{"formula": "β-barium tetraborate", "case": "(101) slab", "xc": "r2SCAN", "adsorption energy E_ads of NH₃ on a surface metal or metalloid cation [eV]": -0.86}
{"formula": "SnVO₄", "sg": "Cmmm, No. 65", "case": "(010) slab", "xc": "r²SCAN+U", "adsorption energy E_ads of NH₃ on a surface metal or metalloid cation [eV]": -1.20}
{"formula": "CaGaO(BO₃)", "sg": "Ccc2, No. 37", "case": "(010) slab", "xc": "r2SCAN", "adsorption energy E_ads of NH₃ on a surface metal or metalloid cation [eV]": -0.74}
{"formula": "Sr₂La₂O₅", "sg": "Cmce, No. 64", "case": "(010) slab, on: cation", "xc": "r2SCAN", "remark": "with the NH3 split", "adsorption energy E_ads of NH₃ on a surface metal or metalloid cation [eV]": -1.09}
{"formula": "Ba3Zr2O7", "sg": "I4/mmm", "case": "(001) surface", "xc": "r2SCAN", "adsorption energy E_ads of NH₃ on a surface metal or metalloid cation [eV]": -0.56}
{"formula": "BaTi4O6", "sg": "P4/mmm", "case": "(210) surface", "xc": "r²SCAN+U", "adsorption energy E_ads of NH₃ on a surface metal or metalloid cation [eV]": -0.85}
{"formula": "V2O3", "sg": "Ibca", "case": "(111) surface", "xc": "r²SCAN+U", "adsorption energy E_ads of NH₃ on a surface metal or metalloid cation [eV]": -1.10}
{"formula": "CdAs₂O₆ (cadmium metaarsenate)", "sg": "P-31m, No. 162", "case": "(10-12) slab, on: cation", "xc": "r2SCAN", "adsorption energy E_ads of NH₃ on a surface metal or metalloid cation [eV]": -1.39}
{"formula": "kappa-aluminum(III) oxide", "case": "(010) slab", "xc": "r2SCAN", "adsorption energy E_ads of NH₃ on a surface metal or metalloid cation [eV]": -2.14}
{"formula": "orthorhombic perovskite strontium zirconium trioxide", "sg": "Pnma, No. 62", "case": "(001) slab", "xc": "r2SCAN", "remark": "with the NH3 split", "adsorption energy E_ads of NH₃ on a surface metal or metalloid cation [eV]": -1.13}
{"formula": "murdochite-type Ni6MnO8", "sg": "Fm-3m", "case": "(100) surface", "xc": "r²SCAN+U", "adsorption energy E_ads of NH₃ on a surface metal or metalloid cation [eV]": -0.97}
{"formula": "Sc2Si2O7", "sg": "P-1", "case": "(100) surface, on: cation", "xc": "r2SCAN", "adsorption energy E_ads of NH₃ on a surface metal or metalloid cation [eV]": -1.25}
{"formula": "Zr₂TiSnO₈", "sg": "P2, No. 3", "case": "(001) slab", "xc": "r2SCAN", "adsorption energy E_ads of NH₃ on a surface metal or metalloid cation [eV]": -1.55}
{"formula": "Ca₆SnO₈", "sg": "Fm-3m, No. 225", "case": "(100) slab", "xc": "r2SCAN", "adsorption energy E_ads of NH₃ on a surface metal or metalloid cation [eV]": -0.61}
{"formula": "HgTeO3", "sg": "P-1", "case": "(-111) surface, on: cation", "xc": "r2SCAN", "adsorption energy E_ads of NH₃ on a surface metal or metalloid cation [eV]": -0.46}
{"formula": "Magnéli phase trivanadium pentoxide", "sg": "P2/c, No. 13", "case": "(001) slab", "xc": "r²SCAN+U", "adsorption energy E_ads of NH₃ on a surface metal or metalloid cation [eV]": -1.36}
{"formula": "Ga₄NbO₈", "sg": "C2/m, No. 12", "case": "(20-1) slab", "xc": "r2SCAN", "adsorption energy E_ads of NH₃ on a surface metal or metalloid cation [eV]": -1.59}
{"formula": "InCrO₃", "sg": "R-3, No. 148", "case": "(11-20) slab, on: cation", "xc": "r2SCAN", "adsorption energy E_ads of NH₃ on a surface metal or metalloid cation [eV]": -1.75}